{"compound": "Al2NP", "space_group": "R3m", "system": "under biaxial strain of +2% in the (11-20) plane, other dimensions fixed", "method": "PBEsol", "mean distance to the nearest neighbour [Å]": 2.048, "shortest distance from Al to its first shell of neighbours [Å]": 1.924, "longest distance from Al to its first shell of neighbours [Å]": 2.107}